Calculations on a two-dimensional crystal of HfZrSe$_{6}$ in Pm, No. 6 (2 layers) with PBE+D3(BJ) yield a cleavage energy of 0.45 J/m2. With DFT-r2SCAN, we obtain for a (010)-oriented surface of InAl$_{3}$N$_{4}$ in Cm, No. 8 (8.0 Å film) a theoretical band gap of 2.05 eV. Calculations on Pb replacing Al (PbAl) in aluminium nitride (under +1% of biaxial strain in the (0001) plane, 2.78% Pb) with PBE+rVV10L yield a net spin moment of the cell of 0.990 μB and a largest spin moment on one atom of 0.158 μB. Calculations on a (010)-oriented surface of nickel diantimonide in Pnnm, No. 58 (12.5 Å film) with DFT-r2SCAN yield a theoretical band gap of 0.00 eV. With SevenNet-l3i5 (machine-learned potential), we obtain for Co2Cu in I4/mmm a volume of 11.4 Å³/atom. Calculations on a (11-20)-oriented surface of LiFeSSe in P3m1, No. 156 (8.8 Å film) with DFT-PBEsol (remark: doubtful: it includes the strain energy of another functional's geometry) yield a surface energy of 0.02 J/m2. With MACE-MPA-0 (machine-learned potential), we obtain for HfTi$_{2}$C$_{3}$ in P-3m1, No. 164 a lowest optical phonon at the zone centre (negative if imaginary) of 153.8 cm⁻¹. Calculations on a (010)-oriented surface of silicon(IV) oxide in Pna2$_{1}$, No. 33 (17.8 Å film) with MACE-MPA-0 (machine-learned potential) yield a surface energy of 1.87 J/m2. Experimentally, SiO2 (phase not stated) has a mean surface energy of 0.2577 J/m² (powder, filler surface in air, sum of dispersion and polar components, gravimetric wetting measurement). With PBE+D3(BJ), we obtain for hcp Al in P63/mmc a density of states within about 0.4 eV of the Fermi level of 0.401 states/eV per atom. With PW91, we obtain for a neutral vacancy on the O sublattice (VO) (site 2 of 3) in Sn$_{3}$GeO$_{8}$ in Immm, No. 71 (24-atom cell) a theoretical widest gap near the Fermi level of 1.675 eV and a theoretical gap between filled and empty levels of 1.675 eV. With PW91, we obtain for chalcopyrite AGS (remark: doubtful: it includes the strain energy of another functional's geometry) a formation energy of -0.53 eV/atom. When AgGaS2 (I-42d) is measured, the formation enthalpy is -302.8 kJ/mol (298 K, EMF). With DFT-PBE, we obtain for a two-dimensional crystal of ZrSnTe$_{4}$ in P2/m, No. 10 (2 layers) (remark: doubtful: the k-mesh, or the interpolation on it, may be too coarse) a density of states within about 0.2 eV of the Fermi level of 0.343 states/eV per atom.